Calculated properties

[r2SCAN meta-GGA] Mn3N(11-20) surface (space group P-6m2, No. 187), 7.7 Å film (remark: doubtful): surface energy per unit area = 1.07 J/m^2
[r2SCAN+D3(BJ)-ATM] ZrRuPdGa (space group I-4m2), (100) surface, 4.2 Å film: surface energy per unit area = 1.92 J/m^2
[r2SCAN meta-GGA] Mg2Zn3STe4 (space group R3m), (11-20) surface, 6.4 Å film: surface energy per unit area = 0.38 J/m^2
[BEEF-vdW] SrSiV2O8(10-10) surface (space group P-3, No. 147), 13.8 Å film (remark: doubtful: it includes the strain energy of another functional's geometry): surface energy per unit area = 0.82 J/m^2
[DFT (PBEsol)] IrSbTe (space group P213), (001) surface, 9.6 Å film: surface energy per unit area = 1.16 J/m^2
[HSE06 hybrid DFT] NaLiTe(010) surface (space group Pnma, No. 62), 6.8 Å film: surface energy per unit area = 0.40 J/m^2
[DFT-LDA] MoAs2(010) surface (space group C2/m, No. 12), 6.6 Å film (remark: doubtful: it includes the strain energy of another functional's geometry): surface energy per unit area = 1.77 J/m^2
[SevenNet-l3i5 (machine-learned potential)] PdAuAgIn(100) surface (space group I-4m2, No. 119), 8.3 Å film: surface energy per unit area = 0.84 J/m^2
[MACE-MPA-0 (machine-learned potential)] K2HSBr(010) surface (space group P2_1/m, No. 11), 9.6 Å film: surface energy per unit area = 0.24 J/m^2
[DFT-LDA] Cd4AsSe2I(100) surface (space group I-42m, No. 121), 12.4 Å film (remark: doubtful: it includes the strain energy of another functional's geometry): surface energy per unit area = 0.45 J/m^2
[r2SCAN+SOC] Rb2TeAt6(101) surface (space group I4/m, No. 87), 13.5 Å film (remark: doubtful: it includes the strain energy of another functional's geometry): surface energy per unit area = 0.07 J/m^2
[PET-OMat-S (machine-learned potential)] Zr2Ge (space group I4/mmm), (100) surface, 3.9 Å film: surface energy per unit area = 1.64 J/m^2
[DFT (PBEsol)] K4MgCdSn2 (space group P-6m2), (11-20) surface, 5.2 Å film: surface energy per unit area = 0.27 J/m^2
[OFR2] MgNi2P2(100) surface (space group I4/mmm, No. 139), 11.5 Å film (remark: doubtful: it includes the strain energy of another functional's geometry): surface energy per unit area = 1.15 J/m^2
[WC] YGa3Al2 (space group P-3m1), (11-20) surface, 11.3 Å film (remark: doubtful: it includes the strain energy of another functional's geometry): surface energy per unit area = 1.08 J/m^2
[r2SCAN meta-GGA] ZrNb3C3 (space group R3m), (11-20) surface, 6.3 Å film: surface energy per unit area = 2.95 J/m^2